Computed values

Compound; Case; Functional; Remark; Reaction energy (from the separated reactants to the adsorbed products) [eV]
OH-terminated hexagonal La2O3(0001) at a coverage of 10.0 OH nm⁻²; "reaction Ru(tmm)(CO)3 → RuC7H6O3* (in which the surface's O-H bond parts; Ru(tmm)(CO)3 = tricarbonyl(trimethylenemethane)ruthenium) at a full inhibitor layer of butanethiol (bound by BuSH + OH* → C4H9S* + H2O; 5.8 per nm²), less one molecule per cell,, 1.20 nm² cell"; ωB97M-V//r²SCAN+rVV10; "not checked against measurements; other bonds change too; the slab has a lower form; the surface has many forms, and lower ones may exist"; 1.54